P42/nmc ZrO2(101) on R-3m NaRhO2(0001) was studied in r2SCAN+rVV10 with HSE06 band edges, where its valence band offset (ZrO2 relative to NaRhO2) equals -4.26 eV and its conduction band offset (ZrO2 relative to NaRhO2) equals -1.81 eV.

P-3m1 CaCd2Sb2(0001) grown on P-1 Te3SeO8(001) was studied in r2SCAN+rVV10 with HSE06 band edges, where its valence band offset (CaCd2Sb2 relative to Te3SeO8) equals 3.49 eV and its conduction band offset (CaCd2Sb2 relative to Te3SeO8) equals 0.15 eV.

Fm-3m CeO2(111) on C2/c LaNbO4(22-1) was studied in r2SCAN+rVV10 with HSE06 band edges, where its valence band offset (CeO2 relative to LaNbO4) equals -0.10 eV and its conduction band offset (CeO2 relative to LaNbO4) equals -1.88 eV.

Within r2SCAN+rVV10 with HSE06 band edges, Fm-3m PbS(100) grown on F-43m CdS(100) is found to have a valence band offset (PbS relative to CdS) of 1.49 eV.